Computed values

Task: estimate the MACE-MPA-0 (machine-learned potential) result for Sn2FeSr2BaO9 (P-3m1, No. 164).
Answer: C44 65.15 GPa, maximum zone-centre phonon frequency ω_max of the modelled cell 698.3 cm^-1, Hill-averaged Poisson ratio 0.277, aggregate compressional wave velocity VP 5.891 km/s, polycrystalline transverse sound velocity 3.273 km/s and Debye temperature from elastic constants 453.7 K

Task: estimate the HSE06 result for Ga2SiTe (I-42d, No. 122).
Answer: C44 43.94 GPa, Hill-averaged Poisson ratio 0.243, aggregate compressional wave velocity VP 4.696 km/s, polycrystalline transverse sound velocity 2.737 km/s and Debye temperature from elastic constants 305.4 K

Task: estimate the PET-OMat-S (machine-learned potential) result for CoNiCuAl2 (P3m1).
Answer: C44 44.22 GPa, Hill-averaged Poisson ratio 0.321, aggregate compressional wave velocity VP 5.971 km/s, polycrystalline transverse sound velocity 3.063 km/s and Debye temperature from elastic constants 431.1 K

Task: estimate the PET-MAD-S 1.6 (machine-learned potential) result for lithium hexafluoroplumbate(IV) (P-31m, No. 162).
Answer: C44 48.25 GPa, Hill-averaged Poisson ratio 0.250, aggregate compressional wave velocity VP 4.476 km/s, polycrystalline transverse sound velocity 2.584 km/s and Debye temperature from elastic constants 380.7 K